Compound & Case & Theory & Remark & Arrhenius activation energy of desorption of the gaseous product (250 °C) [eV] & Log10 of the rate constant of desorption of the gaseous product in s⁻¹ (250 °C) \\
\hline
amorphous SiO2 with 4.1 OH per nm² & reaction O-H* + Ta(NtBu)(NMe2)3 → O-Ta(NtBu)(NMe2)2* + HNMe2 (Ta(NtBu)(NMe2)3 = (tert-butylimido)tris(dimethylamido)tantalum), 1.45 nm² cell, gas at 10 Pa & transition-state theory on ωB97M-V//r2SCAN+rVV10 & not checked against measurements; one patch of a glass that a learned potential made; the slab has a lower form & 0.67 & 11.8 \\